Relaxed structures from a DFT study of these cases:
- an O vacancy with added 2 H near the interface of SiO2 on the polar faces of 4H-SiC
- an O vacancy near the interface of SiO2 on the polar faces of 4H-SiC

They can include metastable forms and reference structures, such as a clean host or a free molecule. Learned potentials proposed many of the starting structures, and made any amorphous part.

A periodic cell (C91H10O62Si120, charge +4), relaxed in r2SCAN:
283
Lattice="11.0972 0 0 -0.4268 11.089 0 -0.8096 0.6209 25.9901" pbc="T T T"
C 4.073 4.633 0.516
C 4.934 1.637 0.64
C 3.185 7.624 0.632
C 7.967 1.035 0.726
C 0.98 5.3 0.724
C 6.166 6.859 0.701
C 8.275 9.031 0.679
C 2.324 10.553 0.745
C 10.857 0.109 0.754
C 1.893 2.379 0.752
C 10.018 3.052 0.775
C 7.04 3.887 0.775
C 9.184 6.062 0.822
C 0.187 8.285 0.795
C 5.313 9.814 0.772
Si 3.628 2.896 1.235
Si 2.761 5.852 1.169
Si 6.603 2.172 1.337
Si 5.75 5.127 1.299
Si 7.859 7.322 1.346
Si 4.888 8.084 1.332
Si 1.9 8.814 1.336
Si 7.039 10.319 1.267
Si 4.039 11.038 1.35
Si 1.467 0.657 1.368
Si 0.612 3.576 1.375
Si 8.742 4.314 1.393
Si -0.22 6.582 1.43
Si 9.986 9.496 1.364
Si 9.638 1.362 1.486
C 2.754 5.838 3.125
C 6.598 2.144 3.229
C 3.623 2.892 3.162
C 5.734 5.106 3.198
C 7.88 7.317 3.232
C 4.883 8.068 3.217
C 1.908 8.8 3.228
C 7.038 10.305 3.189
C 4.038 11.03 3.233
C 1.472 0.662 3.253
C 9.606 1.382 3.325
C 0.623 3.604 3.258
C 8.74 4.349 3.266
C -0.219 6.566 3.287
C 10.002 9.515 3.251
Si 6.173 0.422 3.848
Si 3.187 1.171 3.844
Si 5.314 3.38 3.832
Si 2.344 4.12 3.811
Si 7.444 5.59 3.846
Si 4.452 6.336 3.814
Si 1.5 7.067 3.842
Si 6.595 8.565 3.828
Si 0.214 1.889 3.907
Si 8.302 2.625 3.88
Si 10.449 4.838 3.883
Si 9.585 7.799 3.878
Si 3.609 9.301 3.853
Si 0.621 10.02 3.867
Si 8.73 10.745 3.886
C 5.315 3.372 5.742
C 2.344 4.118 5.733
C 7.445 5.588 5.747
C 4.455 6.335 5.728
C 1.495 7.067 5.749
C 6.591 8.556 5.737
C 6.17 0.408 5.752
C 3.185 1.164 5.758
C 0.203 1.889 5.793
C 8.299 2.623 5.77
C 10.446 4.843 5.772
C 9.586 7.8 5.772
C 3.607 9.295 5.76
C 0.622 10.022 5.774
C 8.725 10.747 5.778
Si 5.73 5.103 6.345
Si 1.483 0.66 6.388
Si 9.581 1.387 6.37
Si 6.587 2.129 6.36
Si 3.613 2.885 6.369
Si 0.642 3.621 6.367
Si 8.73 4.354 6.358
Si 2.764 5.837 6.368
Si -0.214 6.572 6.36
Si 7.866 7.319 6.351
Si 4.884 8.058 6.356
Si 1.907 8.791 6.378
Si 10.012 9.524 6.385
Si 7.015 10.268 6.378
Si 4.036 11.017 6.373
C 5.725 5.103 8.245
C 7.862 7.323 8.245
C 1.479 0.661 8.3
C 9.578 1.382 8.263
C 6.581 2.119 8.262
C 3.611 2.877 8.288
C 0.643 3.62 8.264
C 8.732 4.35 8.254
C 2.758 5.834 8.285
C -0.212 6.577 8.256
C 4.883 8.053 8.272
C 1.904 8.79 8.292
C 10.01 9.528 8.291
C 7.012 10.268 8.291
C 4.032 11.01 8.292
Si 10.038 3.1 8.833
Si 6.993 3.853 8.819
Si 9.163 6.106 8.816
Si 7.873 0.906 8.887
Si 4.88 1.642 8.913
Si 1.908 2.392 8.909
Si 4.032 4.601 8.901
Si 1.053 5.339 8.896
Si 6.162 6.82 8.874
Si 3.184 7.556 8.906
Si 0.195 8.295 8.896
Si 8.297 9.035 8.884
Si 5.304 9.771 8.902
Si 2.329 10.514 8.907
Si -0.662 11.257 8.892
C 10.047 3.088 10.719
C 6.986 3.844 10.686
C 9.163 6.109 10.682
C 7.873 0.905 10.831
C 1.903 2.398 10.844
C 4.035 4.599 10.833
C 1.049 5.335 10.83
C 6.162 6.815 10.795
C 3.183 7.556 10.836
C 0.184 8.293 10.821
C 8.294 9.031 10.81
C 5.3 9.765 10.84
C 2.321 10.516 10.83
C -0.668 11.266 10.82
C 4.876 1.639 10.869
Si 8.729 4.349 11.093
Si 1.472 0.67 11.41
Si 9.582 1.417 11.401
Si 6.602 2.164 11.398
Si 0.603 3.616 11.435
Si 5.766 5.078 11.378
Si -0.259 6.55 11.39
Si 7.879 7.279 11.369
Si 1.892 8.786 11.424
Si 10.003 9.54 11.39
Si 7.012 10.254 11.395
Si 3.598 2.892 11.475
Si 2.759 5.831 11.45
Si 4.89 8.033 11.452
Si 4.018 10.989 11.452
C 8.739 4.334 12.828
C 1.471 0.67 13.32
C 5.815 5.056 13.289
C -0.284 6.525 13.316
C 7.901 7.25 13.29
C 1.87 8.786 13.322
C 9.992 9.566 13.333
C 6.62 2.169 13.354
C 0.557 3.621 13.433
C 2.774 5.841 13.381
C 4.905 8.015 13.433
C 7.004 10.239 13.356
C 4.023 10.967 13.445
C 9.566 1.447 13.493
C 3.579 2.907 13.473
Si 6.174 0.428 13.808
Si 7.629 5.422 13.802
Si 9.591 7.792 13.828
Si 8.692 10.784 13.846
Si 0.216 1.884 13.941
Si 8.347 2.893 13.877
Si 5.339 3.391 13.932
Si 10.187 4.793 13.861
Si 4.54 6.25 13.941
Si 1.419 7.054 13.923
Si 6.64 8.452 13.948
Si 0.62 10.028 13.909
Si 3.169 1.15 13.966
Si 2.248 4.182 14.044
Si 3.554 9.183 14.041
C 8.705 4.397 15.164
H 1.266 7.123 15.378
O 9.574 7.97 15.476
O 6.305 0.643 15.624
O 3.006 1.021 15.633
O 5.538 3.455 15.625
O 4.784 6.019 15.582
O 6.962 8.432 15.618
O 0.654 10.195 15.578
O 2.012 4.423 15.683
O 3.336 8.943 15.673
O 0.463 1.635 15.752
H 5.999 1.565 15.84
O 8.349 10.543 15.804
Si 8.438 8.816 16.192
Si 1.636 0.454 16.274
H 8.68 4.438 16.252
H -0.153 1.902 16.512
Si 5.195 4.778 16.537
Si 7.095 11.259 16.709
Si 2.446 5.075 17.098
O 2.571 6.682 17.125
Si 3.127 8.207 17.112
O 7.954 1.608 17.237
O 3.895 4.397 17.446
O 6.278 5.166 17.679
O 4.618 8.205 17.744
O 8.839 8.893 17.723
O 6.429 10.237 17.716
O 1.3 11.47 17.872
O 10.357 1.833 18.001
O 2.106 9.03 18.068
O 1.507 4.57 18.325
Si 8.834 2.215 18.48
O 8.727 3.81 18.607
Si 5.742 8.984 18.561
H -0.07 2.048 18.672
O 9.097 6.472 18.746
O 6.873 7.923 18.988
Si 8.5 7.951 19.003
Si 1.527 10.243 18.967
Si 5.918 5.225 19.287
O 2.898 2.64 19.504
O 5.061 1.078 19.649
Si 4.446 2.507 19.593
Si 8.752 5.124 19.578
O 5.446 3.675 19.681
Si 1.798 3.854 19.743
H 4.849 6.139 19.657
O 0.113 10.022 19.691
O 8.313 1.426 19.767
O 5.095 9.616 19.873
O 2.626 10.619 20.106
O 0.452 3.093 20.212
O 7.259 5.36 20.155
O 9.066 8.644 20.312
Si 4.188 10.777 20.481
O 9.79 4.927 20.772
O 2.425 4.764 20.912
Si -0.956 9.713 20.891
Si 8.729 1.187 21.337
O 9.326 11.03 21.34
Si -0.526 3.672 21.433
O 9.533 2.518 21.764
O 1.021 6.74 21.782
O 4.571 10.979 22.002
O -0.203 9.056 22.132
O 7.367 1.029 22.175
Si 1.666 5.34 22.264
O 0.476 4.238 22.561
Si 0.182 7.66 22.834
Si 5.656 11.617 23.065
O 9.946 6.814 23.219
O 2.571 5.609 23.543
O 5.24 1.63 23.834
O 8.867 4.444 24.066
O 1.143 7.918 24.095
O 4.032 3.706 24.184
O 6.14 10.612 24.19
O 2.635 1.559 24.338
O 9.787 2.031 24.302
O 5.111 5.973 24.321
O 3.952 8.167 24.26
O 6.688 8.239 24.268
O 2.408 10.106 24.313
O 8.689 10.404 24.302
O 0.005 11.219 24.319
Si 9.579 5.874 24.489
Si 3.703 5.188 24.646
Si 4.057 2.222 24.76
Si 5.34 7.502 24.828
Si 2.468 8.56 24.785
Si 7.311 9.672 24.814
Si 1.507 11.301 24.895
Si 9.644 11.624 24.887
Si 8.816 3.117 25.043
O 7.47 2.116 25.309
O -0.093 5.676 25.279
O 8.516 6.732 25.358
H 1.004 3.011 25.647
H 6.271 4.503 25.67
H -0.641 8.857 25.69
H 4.47 10.441 25.669

A periodic cell (C91H10O62Si120, charge +2), relaxed in r2SCAN:
283
Lattice="11.0972 0 0 -0.4268 11.089 0 -0.8096 0.6209 25.9901" pbc="T T T"
C 4.079 4.633 0.504
C 4.944 1.633 0.64
C 3.19 7.623 0.626
C 7.974 1.036 0.727
C 1.9 2.379 0.749
C 0.987 5.298 0.72
C 6.172 6.86 0.696
C 8.283 9.032 0.677
C 2.332 10.555 0.743
C 10.865 0.11 0.753
C 10.026 3.05 0.775
C 7.047 3.887 0.771
C 9.195 6.064 0.808
C 0.195 8.286 0.791
C 5.32 9.815 0.767
Si 3.638 2.896 1.227
Si 2.769 5.85 1.163
Si 6.609 2.173 1.337
Si 5.754 5.128 1.291
Si 7.867 7.322 1.338
Si 4.894 8.084 1.326
Si 1.908 8.815 1.331
Si 7.046 10.32 1.262
Si 4.046 11.039 1.349
Si 1.474 0.658 1.366
Si 0.619 3.576 1.374
Si 8.749 4.315 1.384
Si -0.212 6.582 1.424
Si 9.993 9.497 1.361
Si 9.645 1.362 1.485
C 2.761 5.841 3.119
C 1.479 0.665 3.25
C 6.604 2.148 3.227
C 3.629 2.896 3.156
C 5.739 5.109 3.191
C 7.886 7.319 3.224
C 4.889 8.071 3.211
C 1.914 8.803 3.223
C 10.008 9.519 3.247
C 7.043 10.309 3.184
C 4.044 11.033 3.231
C 9.612 1.385 3.322
C 0.628 3.606 3.255
C 8.746 4.353 3.258
C -0.212 6.569 3.281
Si 6.179 0.426 3.848
Si 3.193 1.176 3.844
Si 5.319 3.384 3.831
Si 2.35 4.123 3.81
Si 7.449 5.593 3.843
Si 4.458 6.339 3.812
Si 1.506 7.07 3.84
Si 6.601 8.569 3.825
Si 0.22 1.893 3.909
Si 8.308 2.63 3.879
Si 10.455 4.841 3.881
Si 9.591 7.802 3.876
Si 3.615 9.305 3.853
Si 0.627 10.024 3.866
Si 8.735 10.748 3.885
C 6.175 0.415 5.747
C 5.318 3.378 5.738
C 2.349 4.123 5.729
C 7.448 5.594 5.741
C 4.459 6.341 5.722
C 1.499 7.072 5.743
C 6.596 8.563 5.73
C 3.189 1.171 5.754
C 0.207 1.895 5.79
C 8.303 2.629 5.766
C 10.45 4.848 5.767
C 9.591 7.806 5.764
C 3.612 9.302 5.754
C 0.627 10.028 5.768
C 8.73 10.753 5.773
Si 5.734 5.109 6.348
Si 7.87 7.325 6.35
Si 1.487 0.667 6.392
Si 9.585 1.393 6.375
Si 6.59 2.136 6.365
Si 3.617 2.891 6.374
Si 0.645 3.627 6.371
Si 8.733 4.359 6.361
Si 2.768 5.842 6.37
Si -0.21 6.578 6.361
Si 4.889 8.065 6.357
Si 1.911 8.797 6.378
Si 10.016 9.531 6.386
Si 7.02 10.276 6.381
Si 4.041 11.024 6.377
C 8.734 4.356 8.249
C 5.728 5.11 8.241
C -0.21 6.584 8.248
C 7.865 7.331 8.234
C 1.481 0.671 8.295
C 9.58 1.391 8.259
C 6.583 2.127 8.258
C 3.614 2.886 8.285
C 0.646 3.627 8.261
C 2.761 5.841 8.278
C 4.887 8.063 8.262
C 1.906 8.799 8.282
C 10.014 9.538 8.282
C 7.016 10.279 8.284
C 4.035 11.022 8.285
Si 10.041 3.107 8.843
Si 6.994 3.859 8.828
Si 9.165 6.112 8.816
Si 7.874 0.918 8.901
Si 4.883 1.653 8.927
Si 1.912 2.402 8.918
Si 4.035 4.608 8.909
Si 1.055 5.347 8.9
Si 6.164 6.829 8.873
Si 3.187 7.565 8.905
Si 0.196 8.305 8.896
Si 8.299 9.044 8.886
Si 5.307 9.784 8.905
Si 2.333 10.525 8.909
Si -0.661 11.267 8.9
C 10.049 3.095 10.719
C 6.983 3.851 10.688
C 9.163 6.117 10.674
C 7.872 0.92 10.829
C 1.906 2.41 10.842
C 4.034 4.609 10.831
C 1.05 5.345 10.822
C 6.163 6.828 10.78
C 3.185 7.568 10.822
C 0.183 8.304 10.808
C 8.295 9.042 10.793
C 5.303 9.783 10.825
C 2.326 10.528 10.814
C -0.668 11.277 10.815
C 4.877 1.654 10.871
Si 8.729 4.355 11.099
Si 1.475 0.679 11.415
Si 9.578 1.426 11.432
Si 6.6 2.171 11.438
Si 5.767 5.092 11.385
Si -0.259 6.56 11.389
Si 7.88 7.292 11.366
Si 4.895 8.054 11.442
Si 1.892 8.801 11.414
Si 9.998 9.553 11.393
Si 7.016 10.268 11.408
Si 3.598 2.903 11.501
Si 0.603 3.627 11.451
Si 2.761 5.844 11.452
Si 4.022 11.005 11.468
C 8.736 4.34 12.829
C 1.475 0.678 13.3
C 5.809 5.08 13.277
C -0.286 6.537 13.302
C 7.9 7.261 13.274
C 1.869 8.801 13.301
C 9.985 9.576 13.318
C 7.009 10.251 13.317
C 6.612 2.181 13.384
C 0.558 3.635 13.425
C 2.776 5.86 13.37
C 4.908 8.046 13.393
C 4.023 10.987 13.422
C 9.564 1.453 13.476
C 3.575 2.921 13.495
Si 7.625 5.434 13.797
Si 9.588 7.805 13.82
Si 6.177 0.428 13.917
Si 8.338 2.897 13.89
Si 10.186 4.8 13.86
Si 4.544 6.293 13.928
Si 1.418 7.072 13.905
Si 6.644 8.481 13.931
Si 0.611 10.039 13.886
Si 8.675 10.789 13.889
Si 3.173 1.151 13.982
Si 0.217 1.892 13.976
Si 5.342 3.418 13.979
Si 3.56 9.217 14.009
Si 2.242 4.206 14.065
C 8.706 4.418 15.159
H 1.258 7.155 15.355
O 9.567 7.974 15.462
O 6.269 0.387 15.562
O 5.508 3.638 15.614
O 4.787 6.178 15.565
O 6.963 8.432 15.595
O 3.345 8.964 15.629
O 0.614 10.199 15.561
O 2.972 0.985 15.653
O 0.424 1.678 15.665
O 1.994 4.508 15.69
O 8.371 10.53 15.774
Si 1.508 0.538 16.152
H 8.676 4.463 16.246
Si 8.432 8.832 16.181
Si 5.194 4.933 16.537
Si 6.977 11.251 16.647
H -0.499 1.984 17.083
Si 2.4 5.175 17.122
O 2.455 6.801 17.138
Si 3.133 8.272 17.079
O 7.93 1.567 17.202
O 3.884 4.623 17.442
H 4.723 2.121 17.535
O 6.295 5.274 17.668
O 4.606 8.23 17.733
O 8.832 8.84 17.715
O 6.475 10.22 17.761
O 1.434 0.453 17.865
O 10.388 1.695 17.999
O 2.135 9.229 17.964
H 0.555 0.955 18.171
O 1.501 4.618 18.349
Si 8.851 2.123 18.429
O 8.789 3.727 18.535
Si 5.729 9 18.582
O 9.063 6.415 18.718
Si 4.535 2.385 18.959
O 6.852 7.932 19.034
Si 8.471 7.894 18.986
Si 1.516 10.269 19.006
O 2.957 2.596 19.297
Si 5.91 5.11 19.284
O 5.415 3.597 19.533
Si 8.763 5.033 19.523
O 5.095 1.087 19.738
O 8.383 1.348 19.741
Si 1.897 3.747 19.682
H 4.922 6.085 19.733
O 0.095 10.016 19.686
O 5.012 9.592 19.877
O 7.286 5.223 20.133
O 2.594 10.68 20.115
O 0.553 3.011 20.216
O 9.095 8.566 20.294
Si 4.196 10.841 20.478
O 9.836 4.845 20.695
O 2.475 4.681 20.887
Si -0.971 9.657 20.888
Si 8.752 1.151 21.318
Si -0.457 3.603 21.358
O 9.308 10.952 21.375
O 9.59 2.46 21.746
O 1.073 6.694 21.757
O 4.573 10.899 22.032
O -0.166 9.007 22.104
O 7.388 1.005 22.167
Si 1.706 5.265 22.202
O 0.482 4.213 22.534
Si 0.229 7.607 22.797
Si 5.66 11.591 23.032
O 9.983 6.783 23.2
O 2.581 5.554 23.517
O 5.257 1.591 23.846
O 8.858 4.447 24.078
O 1.171 7.888 24.075
O 4.098 3.698 24.207
O 6.166 10.614 24.189
O 2.648 1.564 24.346
O 9.79 2.031 24.308
O 5.117 5.979 24.317
O 3.965 8.176 24.26
O 6.704 8.234 24.275
O 2.402 10.101 24.312
O 8.714 10.39 24.313
O 0.015 11.229 24.318
Si 9.601 5.864 24.475
Si 3.713 5.178 24.622
Si 4.085 2.207 24.752
Si 5.348 7.505 24.822
Si 2.474 8.554 24.773
Si 7.323 9.673 24.809
Si 1.517 11.307 24.891
Si 9.652 11.625 24.884
Si 8.818 3.117 25.041
O 7.471 2.124 25.314
O -0.078 5.658 25.279
O 8.555 6.747 25.347
H 1.009 3.013 25.643
H 6.273 4.498 25.666
H -0.634 8.858 25.685
H 4.48 10.445 25.663

A periodic cell (C91H10O62Si120, charge +3, net moment 1 μB), relaxed in r2SCAN:
283
Lattice="11.0972 0 0 -0.4268 11.089 0 -0.8096 0.6209 25.9901" pbc="T T T"
C 4.074 4.64 0.512
C 4.938 1.642 0.648
C 3.185 7.63 0.632
C 7.969 1.043 0.733
C 0.982 5.306 0.725
C 6.167 6.867 0.703
C 8.277 9.041 0.679
C 2.327 10.562 0.749
C 10.86 0.118 0.757
C 1.895 2.386 0.756
C 10.021 3.058 0.781
C 7.042 3.894 0.778
C 9.19 6.072 0.815
C 0.19 8.293 0.797
C 5.316 9.822 0.773
Si 3.632 2.903 1.232
Si 2.764 5.858 1.167
Si 6.604 2.179 1.341
Si 5.75 5.135 1.296
Si 7.861 7.331 1.341
Si 4.889 8.091 1.33
Si 1.903 8.822 1.335
Si 7.041 10.328 1.267
Si 1.469 0.665 1.37
Si 0.614 3.583 1.378
Si 8.745 4.322 1.389
Si -0.217 6.59 1.429
Si 9.987 9.505 1.363
Si 4.041 11.046 1.352
Si 9.641 1.37 1.49
C 2.755 5.847 3.127
C 6.6 2.154 3.235
C 3.624 2.902 3.165
C 5.734 5.115 3.199
C 7.881 7.325 3.231
C 4.884 8.077 3.218
C 1.908 8.809 3.23
C 7.038 10.314 3.191
C 4.039 11.038 3.238
C 1.473 0.671 3.257
C 9.607 1.392 3.33
C 0.624 3.613 3.263
C 8.741 4.359 3.266
C -0.217 6.576 3.288
C 10.002 9.525 3.253
Si 3.188 1.181 3.847
Si 5.314 3.389 3.835
Si 2.344 4.129 3.814
Si 7.444 5.599 3.847
Si 4.452 6.345 3.816
Si 1.5 7.076 3.844
Si 6.596 8.574 3.829
Si 6.174 0.432 3.851
Si 0.215 1.899 3.912
Si 8.303 2.635 3.883
Si 10.45 4.848 3.885
Si 9.586 7.809 3.879
Si 3.609 9.31 3.856
Si 0.622 10.029 3.869
Si 8.73 10.754 3.889
C 5.314 3.383 5.746
C 2.343 4.128 5.738
C 7.444 5.599 5.749
C 4.454 6.346 5.731
C 6.59 8.567 5.739
C 6.169 0.419 5.756
C 3.184 1.175 5.762
C 0.202 1.9 5.798
C 8.298 2.634 5.774
C 10.444 4.854 5.775
C 1.493 7.077 5.751
C 9.585 7.811 5.773
C 3.606 9.306 5.763
C 0.621 10.033 5.777
C 8.724 10.758 5.782
Si 1.481 0.671 6.394
Si 9.58 1.398 6.376
Si 6.585 2.14 6.366
Si 3.612 2.896 6.375
Si 0.64 3.632 6.373
Si 8.729 4.364 6.364
Si 5.729 5.114 6.35
Si 2.762 5.847 6.372
Si -0.216 6.583 6.365
Si 7.865 7.33 6.354
Si 4.883 8.069 6.36
Si 1.905 8.802 6.382
Si 10.011 9.535 6.389
Si 7.014 10.279 6.383
Si 4.035 11.028 6.379
C 5.723 5.114 8.249
C 7.859 7.335 8.247
C 1.475 0.674 8.305
C 9.575 1.394 8.269
C 6.579 2.13 8.267
C 3.609 2.889 8.293
C 0.64 3.631 8.269
C 8.729 4.361 8.259
C 2.755 5.846 8.287
C -0.215 6.588 8.259
C 4.88 8.066 8.273
C 1.9 8.803 8.294
C 10.007 9.541 8.294
C 7.01 10.282 8.295
C 4.029 11.024 8.296
Si 10.035 3.112 8.843
Si 6.989 3.863 8.829
Si 9.16 6.116 8.822
Si 7.869 0.92 8.899
Si 4.877 1.656 8.924
Si 1.906 2.405 8.918
Si 4.029 4.614 8.909
Si 1.05 5.351 8.904
Si 6.158 6.833 8.878
Si 3.181 7.569 8.91
Si 0.191 8.308 8.902
Si 8.293 9.048 8.891
Si 5.301 9.785 8.907
Si 2.325 10.528 8.913
Si -0.666 11.27 8.902
C 10.044 3.099 10.728
C 6.98 3.854 10.696
C 9.157 6.12 10.685
C 7.868 0.92 10.843
C 1.9 2.412 10.85
C 4.029 4.614 10.836
C 1.044 5.347 10.834
C 6.157 6.83 10.793
C 3.177 7.571 10.835
C 0.178 8.307 10.824
C 8.289 9.045 10.814
C 5.297 9.782 10.838
C 2.315 10.53 10.831
C -0.674 11.279 10.827
C 4.873 1.655 10.877
Si 8.724 4.359 11.105
Si 1.466 0.685 11.419
Si 9.577 1.43 11.422
Si 6.596 2.175 11.426
Si 0.598 3.629 11.45
Si 5.76 5.094 11.386
Si -0.265 6.562 11.396
Si 7.873 7.292 11.373
Si 1.887 8.801 11.428
Si 9.996 9.554 11.401
Si 7.008 10.269 11.407
Si 3.594 2.909 11.492
Si 2.755 5.846 11.458
Si 4.885 8.051 11.452
Si 4.013 11.004 11.458
C 8.731 4.34 12.839
C 1.463 0.685 13.323
C 5.806 5.076 13.282
C -0.292 6.538 13.314
C 7.894 7.263 13.286
C 1.863 8.802 13.321
C 9.984 9.58 13.342
C 6.611 2.179 13.397
C 0.552 3.635 13.442
C 2.769 5.86 13.383
C 4.897 8.04 13.415
C 6.997 10.253 13.359
C 4.013 10.984 13.435
C 9.56 1.458 13.514
C 3.573 2.925 13.482
Si 6.16 0.434 13.833
Si 7.619 5.435 13.806
Si 9.583 7.803 13.832
Si 8.337 2.907 13.906
Si 10.179 4.806 13.871
Si 4.539 6.281 13.942
Si 1.411 7.071 13.924
Si 6.63 8.463 13.949
Si 0.614 10.043 13.916
Si 8.68 10.792 13.874
Si 3.162 1.167 13.963
Si 0.214 1.898 13.965
Si 5.333 3.421 13.972
Si 3.547 9.2 14.043
Si 2.243 4.203 14.064
C 8.699 4.422 15.173
H 1.247 7.148 15.373
O 9.558 7.969 15.477
O 3.021 1.01 15.63
O 5.516 3.581 15.619
O 4.803 6.131 15.572
O 6.941 8.419 15.613
O 0.653 10.21 15.58
O 6.208 0.424 15.655
O 1.998 4.459 15.69
O 3.343 8.975 15.672
O 0.475 1.65 15.758
O 8.317 10.519 15.816
H 5.464 0.911 16.08
Si 8.411 8.791 16.206
Si 1.642 0.464 16.287
H 8.669 4.47 16.259
H -0.148 1.898 16.547
Si 5.209 4.888 16.546
Si 7.055 11.206 16.75
Si 2.422 5.128 17.116
O 2.504 6.741 17.099
Si 3.133 8.234 17.12
O 7.938 1.569 17.199
O 3.898 4.544 17.435
O 6.3 5.248 17.677
O 4.629 8.193 17.733
O 8.801 8.849 17.734
O 6.431 10.209 17.803
O 10.358 1.843 17.95
O 1.288 11.486 17.877
O 2.14 9.085 18.075
O 1.522 4.581 18.341
Si 8.822 2.191 18.435
O 8.713 3.782 18.541
H -0.075 2.09 18.626
Si 5.708 8.952 18.636
O 9.066 6.434 18.737
Si 4.551 2.358 18.932
Si 8.474 7.906 19.023
Si 1.535 10.276 18.993
O 6.855 7.912 19.066
Si 5.916 5.072 19.295
O 3.001 2.604 19.361
O 5.501 3.522 19.518
O 5.103 0.991 19.592
Si 8.745 5.068 19.553
O 8.359 1.388 19.733
Si 1.927 3.754 19.696
H 4.873 5.997 19.724
O 0.1 10.018 19.67
O 4.996 9.535 19.928
O 0.547 3.011 20.17
O 7.269 5.261 20.165
O 2.59 10.641 20.159
O 9.096 8.586 20.316
Si 4.179 10.817 20.471
O 9.842 4.848 20.691
O 2.471 4.702 20.89
Si -0.946 9.68 20.878
Si 8.749 1.162 21.311
O 9.307 10.971 21.347
Si -0.451 3.607 21.353
O 9.603 2.464 21.729
O 1.057 6.703 21.762
O 4.58 10.978 22.005
O -0.166 9.028 22.112
O 7.395 1.036 22.171
Si 1.703 5.287 22.212
O 0.501 4.2 22.515
Si 0.22 7.626 22.803
Si 5.665 11.623 23.035
O 9.977 6.794 23.204
O 2.576 5.57 23.523
O 5.267 1.611 23.866
O 8.858 4.455 24.081
O 1.165 7.896 24.081
O 4.079 3.706 24.209
O 6.161 10.617 24.171
O 9.788 2.041 24.306
O 5.113 5.983 24.324
O 3.96 8.18 24.265
O 6.699 8.239 24.281
O 2.401 10.108 24.318
O 8.708 10.402 24.315
O 0.012 11.237 24.323
O 2.648 1.568 24.35
Si 9.595 5.876 24.481
Si 3.707 5.187 24.63
Si 4.08 2.217 24.76
Si 5.343 7.511 24.827
Si 2.469 8.56 24.777
Si 7.316 9.683 24.807
Si 1.514 11.312 24.894
Si 9.648 11.634 24.886
Si 8.817 3.124 25.045
O 7.475 2.124 25.322
O -0.083 5.667 25.284
O 8.548 6.754 25.355
H 1.006 3.019 25.65
H 6.269 4.506 25.673
H -0.639 8.865 25.692
H 4.476 10.453 25.668
